Calculated properties

Within SevenNet-l3i5 (machine-learned potential), CdBH5 (C2/c) is found to have an E_f of 0.08 eV atom⁻¹. SrCuGa (P63/mmc) was studied in GGA-PBEsol, where its density equals 5.346 g/cm3, its mean NN distance equals 2.756 angstrom, its cell parameter a equals 4.324 angstrom, its c equals 8.475 angstrom and its average Ga-site bond length (3 nearest neighbors) equals 2.496 angstrom. Mn4Si7 (P-4c2) (-1.6% strain applied along the [001] axis) was studied in LAK (remark: doubtful), where its m_h* (harmonic average over directions) equals 2.433 m_e. Within r²SCAN+D3(BJ), La3Al15Ge5O37 (Cc) (remark: doubtful: the cell isn't fully relaxed) is found to have an E_f of -2.93 eV atom⁻¹. Within WC, MgGaSiN3 (Cc) is found to have a theoretical band gap E_g of 3.53 eV. Within vdW-DF2, Cd7SSe5Te (R3m) is found to have a DOS within ~0.4 eV of E_F of 0.230 states/eV per atom. MgCdHfO4 (Imma) (with the lattice vectors of MgZnHfO4) was studied in HSE, where its theoretical direct band gap equals 4.812 eV. SrNiSn2Ge (I4mm) was studied in HSE, where its theoretical band gap E_g equals 0.00 eV. Cu2HgGeSe2Te2 (C2) was studied in PET-MAD-S 1.6 (machine-learned potential), where its K_0 equals 53 GPa. Sn2GeSiN4 (I-4) was studied in GGA-PBEsol, where its V/N equals 13.6 Å³/atom. Within HSE, Ga2In2B2AsSb5 (Pmm2) (under an applied pressure of 1.5 GPa) is found to have a theoretical direct band gap of 0.485 eV. Within HSE, In6TaVO8 (Pmm2) (+0.8% biaxial strain in the (001) plane) is found to have a cell parameter a of 5.972 angstrom, a length of lattice vector b of 7.942 angstrom, a c of 6.742 angstrom, a density of 5.446 g/cm3, a mean NN distance of 2.010 angstrom and a minimum first-shell coordination distance d_min of Ta of 1.841 angstrom.